4H-SiC (space group P63mc), As on Si's site next to a vacancy of Si, 4H polytype, charge -1, spin 1, on the quasi-cubic site of Si and the quasi-cubic site of Si, about C1 symmetry, nucleus: C with 3 Si at 1.80 to 1.81 Å, 3.34 Å from the atom with the most spin; HSE06; ¹³C hyperfine A-tensor eigenvalue closest to zero 30.3 MHz; intermediate-magnitude principal value of the ¹³C hyperfine tensor 30.8 MHz; ¹³C hyperfine tensor eigenvalue with the largest absolute value 58.9 MHz; core-polarization contribution to the ¹³C isotropic hyperfine coupling constant -10.4 MHz